Simulation summary

According to r2SCAN+rVV10, BaZnSb2 (P21/m) has a LSPR quality factor −ε′/ε″ (λ = 1550 nm) of 0.00, an optical reflectivity at a wavelength of 1550 nm of 45 %, a light transmittance τ_v of a layer of thickness 10 nm under daylight illumination of 38 % and a difference in reflectivity between polarization directions at a wavelength of 1550 nm of 35 points.
At the r2SCAN level, BiTe (P-3m1) shows a LSPR quality factor −ε′/ε″ (λ = 1550 nm) of 0.00, an optical reflectivity at a wavelength of 1550 nm of 59 % and a difference in reflectivity between polarization directions at a wavelength of 1550 nm of 3 points.